{"compound": "amorphous In-Zn oxide (In:Zn = 1:5)", "system": "O atom (bonded to 4 Zn; 3.07 Å from the defect) at an O vacancy holding one H (charge +1; as H on metal; the missing O was bonded to 1 In and 3 Zn; nearest metals In at 2.0 Å, Zn at 2.1 Å, Zn at 2.3 Å, Zn at 3.1 Å and Zn at 3.2 Å)", "method": "DFT-r2SCAN", "remark": "not checked against measurements; a learned potential made the glass; without the cell's charged background, about 0.2 eV higher per unit of positive charge; with the core hole its sign may differ", "O 1s binding energy shift in the initial-state approximation, relative to the O mean in the pristine film [eV]": 0.44, "initial-state contribution to the O 1s binding energy shift, referenced to the same atom with no defect present [eV]": -0.14}
{"compound": "amorphous ternary oxide containing indium and zinc in a mole ratio of 2 to 1", "system": "O atom (bonded to 1 In and 3 Zn; 3.24 Å from the defect) at an O vacancy with one H 2.8 Å away (charge -1; as H on metal; the missing O was bonded to 3 In; the metals nearest to the vacant site are In at 1.4 Å, Zn at 2.0 Å, Zn at 2.4 Å, In at 2.5 Å and Zn at 3.2 Å)", "method": "DFT-r2SCAN", "remark": "not checked against measurements; a learned potential made the glass; the structure isn't a minimum in HSE06; it may ionize in a larger cell; metals trap two of the electrons, and in HSE06 such forms are almost never as stable as charge +1; without the cell's charged background, about 0.2 eV higher per unit of positive charge; with the core hole its sign may differ", "O 1s binding energy shift in the initial-state approximation, relative to the O mean in the pristine film [eV]": 0.44, "initial-state contribution to the O 1s binding energy shift, referenced to the same atom with no defect present [eV]": 0.13}
{"compound": "amorphous ternary oxide containing indium and zinc in a mole ratio of 1 to 3", "system": "O atom (bonded to 4 Zn; 3.72 Å from the defect) at an O vacancy with one H 2.2 Å away (charge -1; as H on metal; the missing O was bonded to 1 In and 3 Zn; the metals nearest to the vacant site are Zn at 1.6 Å, In at 1.9 Å, Zn at 2.1 Å, Zn at 2.2 Å and Zn at 3.2 Å)", "method": "DFT-r2SCAN", "remark": "not checked against measurements; a learned potential made the glass; the structure isn't a minimum in HSE06; it may ionize in a larger cell; metals trap two of the electrons, and in HSE06 such forms are almost never as stable as charge +1; without the cell's charged background, about 0.2 eV higher per unit of positive charge; with the core hole its sign may differ", "O 1s binding energy shift in the initial-state approximation, relative to the O mean in the pristine film [eV]": -0.07, "initial-state contribution to the O 1s binding energy shift, referenced to the same atom with no defect present [eV]": -0.07}
{"compound": "amorphous ternary oxide containing indium and zinc in a mole ratio of 5 to 1", "system": "O atom (bonded to 3 In and 1 Zn; 3.18 Å from the defect) at an O vacancy holding two H (charge 0; as two H on metals; the missing O was bonded to 3 In; nearest metals In at 1.8 Å, In at 2.3 Å, In at 2.4 Å, In at 3.1 Å and In at 3.3 Å)", "method": "DFT-r2SCAN", "remark": "not checked against measurements; a learned potential made the glass; with the core hole its sign may differ", "O 1s binding energy shift in the initial-state approximation, relative to the O mean in the pristine film [eV]": 0.70, "initial-state contribution to the O 1s binding energy shift, referenced to the same atom with no defect present [eV]": 0.16}
{"compound": "amorphous indium gallium zinc oxide with an atomic ratio of In:Ga:Zn = 2:3:1", "system": "O atom (bonded to 2 Ga and 2 Zn; 3.95 Å from the defect) at an O vacancy holding two H (charge +2; as one H on metal and a hydroxyl; the missing O was bonded to 2 In and 2 Ga; nearest metals Ga at 1.9 Å, Ga at 2.4 Å, In at 2.5 Å, In at 3.0 Å and In at 3.4 Å)", "method": "DFT-r2SCAN", "remark": "not checked against measurements; a learned potential made the glass; without the cell's charged background, about 0.2 eV higher per unit of positive charge; with the core hole its sign may differ", "O 1s binding energy shift in the initial-state approximation, relative to the O mean in the pristine film [eV]": 0.74, "initial-state contribution to the O 1s binding energy shift, referenced to the same atom with no defect present [eV]": 0.10}
{"compound": "amorphous In-Ga-Zn oxide (In:Ga:Zn = 5:1:6)", "system": "O atom (bonded to 1 In, 1 Ga and 1 Zn; to 2 In, 1 Ga and 1 Zn without the defect; 3.22 Å from the defect) at an O vacancy (charge +2; the missing O was bonded to 2 In and 2 Zn; nearest metals In at 2.2 Å, Zn at 2.5 Å, Zn at 2.5 Å, Zn at 2.9 Å and Zn at 3.2 Å)", "method": "DFT-r2SCAN", "remark": "not checked against measurements; a learned potential made the glass; includes a lasting rearrangement of the glass; without the cell's charged background, about 0.2 eV higher per unit of positive charge; with the core hole its sign may differ", "O 1s binding energy shift in the initial-state approximation, relative to the O mean in the pristine film [eV]": 0.04, "initial-state contribution to the O 1s binding energy shift, referenced to the same atom with no defect present [eV]": -0.07}
{"compound": "amorphous Ga-Zn oxide (Ga:Zn = 1:2)", "system": "O atom (bonded to 3 Ga; 3.73 Å from the defect) at interstitial H (charge -1; as a hydroxyl; nearest metals Ga at 2.3 Å, Zn at 2.4 Å, Ga at 2.6 Å, Ga at 2.7 Å and Zn at 2.8 Å)", "method": "DFT-r2SCAN", "remark": "not checked against measurements; a learned potential made the glass; it may ionize in a larger cell; metals trap two of the electrons, and in HSE06 such forms are almost never as stable as charge +1; without the cell's charged background, about 0.2 eV higher per unit of positive charge; with the core hole its sign may differ", "O 1s binding energy shift in the initial-state approximation, relative to the O mean in the pristine film [eV]": 0.88, "initial-state contribution to the O 1s binding energy shift, referenced to the same atom with no defect present [eV]": 0.02}
{"compound": "amorphous ternary oxide containing indium and gallium in a mole ratio of 1 to 2", "system": "O atom (bonded to 3 In and 1 Ga; 3.69 Å from the defect) at interstitial H (charge +1; as a hydroxyl; nearest metals Ga at 2.3 Å, In at 2.4 Å, In at 2.6 Å, Ga at 2.7 Å and In at 2.9 Å)", "method": "DFT-r2SCAN", "remark": "not checked against measurements; a learned potential made the glass; without the cell's charged background, about 0.2 eV higher per unit of positive charge; with the core hole its sign may differ", "O 1s binding energy shift in the initial-state approximation, relative to the O mean in the pristine film [eV]": 0.36, "initial-state contribution to the O 1s binding energy shift, referenced to the same atom with no defect present [eV]": -0.07}
{"compound": "amorphous In-Ga-Zn oxide (In:Ga:Zn = 3:1:2)", "system": "O atom (bonded to 3 In; 2.45 Å from the defect) at an O vacancy holding one H (charge +1; as H on metal; the missing O was bonded to 3 In and 1 Ga; nearest metals Ga at 1.9 Å, In at 2.2 Å, In at 2.3 Å, In at 2.7 Å and Zn at 3.0 Å)", "method": "DFT-r2SCAN", "remark": "not checked against measurements; a learned potential made the glass; without the cell's charged background, about 0.2 eV higher per unit of positive charge; with the core hole its sign may differ", "O 1s binding energy shift in the initial-state approximation, relative to the O mean in the pristine film [eV]": -0.14, "initial-state contribution to the O 1s binding energy shift, referenced to the same atom with no defect present [eV]": 0.22}
{"compound": "amorphous In-Ga oxide (In:Ga = 3:1)", "system": "O atom (bonded to 2 In and 1 Ga; 3.12 Å from the defect) at an O vacancy with one H 2.6 Å away (charge -1; as H on metal; the missing O was bonded to 3 In; the metals nearest to the vacant site are In at 1.6 Å, In at 2.2 Å, In at 2.5 Å, In at 2.8 Å and Ga at 3.0 Å)", "method": "DFT-r2SCAN", "remark": "not checked against measurements; a learned potential made the glass; it may ionize in a larger cell; metals trap two of the electrons, and in HSE06 such forms are almost never as stable as charge +1; without the cell's charged background, about 0.2 eV higher per unit of positive charge; with the core hole its sign may differ", "O 1s binding energy shift in the initial-state approximation, relative to the O mean in the pristine film [eV]": 0.21, "initial-state contribution to the O 1s binding energy shift, referenced to the same atom with no defect present [eV]": 0.22}
{"compound": "amorphous In-Ga-Zn oxide (In:Ga:Zn = 10:1:1)", "system": "O atom (bonded to 3 In; 2.96 Å from the defect) at an O vacancy holding one H (charge -1; as H on metal; the missing O was bonded to 4 In; nearest metals In at 2.0 Å, In at 2.0 Å, In at 2.5 Å, In at 2.5 Å and Zn at 3.4 Å)", "method": "DFT-r2SCAN", "remark": "not checked against measurements; a learned potential made the glass; it may ionize in a larger cell; metals trap two of the electrons, and in HSE06 such forms are almost never as stable as charge +1; without the cell's charged background, about 0.2 eV higher per unit of positive charge; with the core hole its sign may differ", "O 1s binding energy shift in the initial-state approximation, relative to the O mean in the pristine film [eV]": -0.35, "initial-state contribution to the O 1s binding energy shift, referenced to the same atom with no defect present [eV]": -0.37}
{"compound": "amorphous ternary oxide containing gallium and zinc in a mole ratio of 1 to 5", "system": "O atom (bonded to 4 Zn; 3.16 Å from the defect) at an O vacancy holding two H (charge +2; as one H on metal and a hydroxyl; the missing O was bonded to 4 Zn; nearest metals Zn at 1.9 Å, Zn at 2.0 Å, Zn at 2.4 Å, Zn at 2.7 Å and Zn at 3.5 Å)", "method": "DFT-r2SCAN", "remark": "not checked against measurements; a learned potential made the glass; without the cell's charged background, about 0.2 eV higher per unit of positive charge; with the core hole its sign may differ", "O 1s binding energy shift in the initial-state approximation, relative to the O mean in the pristine film [eV]": 0.02, "initial-state contribution to the O 1s binding energy shift, referenced to the same atom with no defect present [eV]": 0.19}